Calculated properties

BaZrO2 in R3m, -2% uniaxial strain along [0001] / rev-vdW-DF2 / mean Fermi velocity ⟨vF⟩: 1.992 10⁵ m/s / E(ε) − E(0): 2.440 meV/atom / uniaxial stress σ (positive in tension): -1.740 GPa
O6 Sn1 Ti1 Zn2 in No. 146, on the lattice of Cd2TiSnO6 / GGA-PBE (remark: doubtful) / hole effective mass mh* harmonically averaged over directions: 1.382 mₑ
Mn1 Zn1 in No. 221, +1% biaxial strain in the (110) plane / WC / net magnetic moment μ: 1.42 μ_B/atom
Pb6 S5 Se1 in No. 12, at 2 GPa / GGA-PBE / volume per atom: 26.5 A^3/atom
Fe1 I4 Ni1 in No. 12 / rev-vdW-DF2 / average I-site bond length (3 nearest neighbors): 2.764 angstrom
Cu2 Ni6 Pd1 Sn3 in No. 164, at 6 GPa / GGA-PBEsol / density of states within about 0.4 eV of the Fermi energy: 0.540 states/eV per atom
CsCdI2Br in C2 / DFT-LDA / energy relative to the ordered Pmmm structure: 7.412 meV/atom
Br1 Mo1 Te4 in No. 2 / PBE0@PBE / calculated bandgap energy: 1.85 eV
BiSbS3, sheet, +1.5% uniaxial strain in its plane, at right angles to a shortest lattice vector, other dimensions held / r2SCAN meta-GGA (remark: doubtful) / ionization potential: 6.25 eV
hcp zirconium, +3% biaxial strain in the (10-10) plane / MACE-MPA-0 (machine-learned potential) / frequency of the lowest Γ-point optical mode (negative values denote imaginary frequencies): 64.94 cm^-1
O5 Ta1 V1 in No. 11, +3.6% shear strain between [100] and [010] / optB88-vdW (remark: doubtful: the cells may differ in a second way, such as a distortion that only some of them made, so their differences needn't come from the stated change) / effective mass of electrons: 1.73 mₑ
SrBaMg4Sb4 in P2/m / PET-OMat-S (machine-learned potential) / formation energy per atom: -0.75 eV/atom
MgCdSe2 in R3m / GGA-PBE (remark: without LO-TO splitting) / highest Γ-point phonon frequency: 270 cm^-1
S2 Se2 Sn1 Ti1, 2D sheet / GGA-PBE / calculated smallest valence-to-conduction band gap at the same k-point: 1.093 eV
hafnium(IV) carbide (HfC) in No. 186 / GGA-PBE (remark: doubtful) / static εr: 21.1
Si6 Ta2 Ti1 in No. 21 / optB88-vdW (remark: doubtful: it includes the strain energy of another functional's geometry) / formation energy per atom: -0.40 eV/atom
Cs2 Hg1 Se1 in No. 225, on the lattice of Cs2HgTe / r2SCAN meta-GGA / Poisson's ratio νH in the Hill approximation: 0.229 / aggregate compressional wave velocity VP: 1.737 km s⁻¹ / vt (polycrystal): 1.029 km s⁻¹ / Debye temperature derived from elastic moduli: 94.96 K
S4 Se2 Sn3 in No. 156 / PET-MAD-S 1.6+D3(BJ) (machine-learned potential) (remark: without LO-TO splitting) / highest Γ-point phonon frequency: 355 cm^-1
Ga1 Mg1 O4 Sc1 in No. 160, +3% uniaxial strain along [0001] / DFT-LDA / effective mass of electrons: 0.40 mₑ
ZrVRe in Imma / r2SCAN meta-GGA (remark: doubtful: it includes the strain energy of another functional's geometry) / formation energy per atom: -0.42 eV/atom
Ga1 In2 N3 in No. 44 / PET-OMAD-S+D3(BJ) (machine-learned potential) (remark: without LO-TO splitting) / highest Γ-point phonon frequency: 626 cm^-1
Nb1 O4 W1 in No. 65 / PET-OMAD-S (machine-learned potential) / volume per atom: 11.3 A^3/atom
Hf2 Si4 Ti1 Zr1 in No. 6, +4.5% biaxial strain in the (001) plane, other dimensions held / GGA-PBEsol / density of states within about 0.2 eV of the Fermi energy: 0.299 states/eV per atom / E(ε) − E(0): 68.58 meV/atom / mean biaxial stress (tension positive): 13.56 GPa
Al1 B1 Ga2 N4 in No. 6 / GGA-PBE / hole effective mass mh* harmonically averaged over directions: 0.587 mₑ
Al1 As1 B3 N3 in No. 25 / HSE06@PBE / calculated bandgap energy: 1.76 eV
Al1 As6 Ga5 in No. 8, -1.5% biaxial strain in the (001) plane / GGA-PBE / calculated bandgap energy: 0.49 eV
In4 S1 Se2 Te1 in No. 8 / GGA-PBE / hole effective mass mh* harmonically averaged over directions: 0.348 mₑ
Co5 Ir1 Mo1 W1 in No. 38 / SCAN (remark: doubtful: it includes the strain energy of another functional's geometry) / formation energy per atom: -0.04 eV/atom
CdPb2Te3 in P-3m1 / HSE06 hybrid DFT / calculated bandgap energy: 0.55 eV
SiSSe in P3m1 / HSE06 hybrid DFT / calculated smallest valence-to-conduction band gap at the same k-point: 2.268 eV
ScSi2NbO8 in I-4m2 / GGA-PBE / volume per atom: 10.6 A^3/atom
Hf1 Li8 O6 in No. 148, +3% uniaxial strain along [0001], other dimensions held / HSE06@PBE / calculated bandgap energy: 6.93 eV